Within r2SCAN+rVV10, the skutterudite CoAs3 (100) surface (no spin) (remark: may be polar) is found to have a surface energy of 1.41 J/m2.

the Rb2Pb2O3 (110) surface (space group I2_13) was studied in r2SCAN+rVV10 (remark: may be polar), where its surface energy equals 0.58 J/m2.

the Cu6Ga5 (100) surface (space group Cm) was studied in r²SCAN, where its surface energy equals 0.75 J/m2.

Within r²SCAN, the Na2BaSiS4 (101) surface (space group I-42m) (remark: perhaps lowered by a distortion) is found to have a surface energy of 0.49 J/m2.

Within r²SCAN, the ordered In0.125Ga0.875As (311) surface (space group F-43m) is found to have a surface energy of 0.84 J/m2.

the As4S3 (012) surface (space group Pnma) was studied in r2SCAN+rVV10, where its surface energy equals 0.18 J/m2.

the Ce3OsSi (001) surface (space group Fmmm) was studied in r²SCAN, where its surface energy equals 1.14 J/m2.

Within r²SCAN, the Ir3Si (101) surface (space group I4/mcm) is found to have a surface energy of 2.46 J/m2.

Within r²SCAN, the MgHfO3 (01-12) surface (space group R3c) (remark: may be polar) is found to have a surface energy of 1.95 J/m2.

the CePd2Sn2 (10-1) surface (space group P2_1/m) was studied in r²SCAN (remark: perhaps lowered by a distortion), where its surface energy equals 1.04 J/m2.

the BaCuScS3 (011) surface (space group Cmcm) was studied in r²SCAN, where its surface energy equals 0.57 J/m2.

The (20-1) surface of realgar (As4S4) (space group P21/c) was studied in r2SCAN+rVV10, where its surface energy equals 0.20 J/m2.